| crystal | space group | system | theory | distance between the Hf-B neighbours that the load stretches most (at 0% shear strain) [Å] | distance between the Hf-B neighbours that the load stretches most (at 1.4% shear strain) [Å] | distance between the Hf-B neighbours that the load stretches most (at 3.5% shear strain) [Å] | distance between the Hf-B neighbours that the load stretches most (at 7% shear strain) [Å] | distance between the Hf-B neighbours that the load stretches most (at 10.5% shear strain) [Å] | distance between the Hf-B neighbours that the load stretches most (at 14% shear strain) [Å] |
|---|---|---|---|---|---|---|---|---|---|
| hafnium diboride | #191 | structure type AlB2, shear plane (0001), shear direction [2-1-10], other σij = 0 | DFT (r2SCAN) | 2.512 | 2.528 | 2.553 | 2.598 | 2.648 | 2.702 |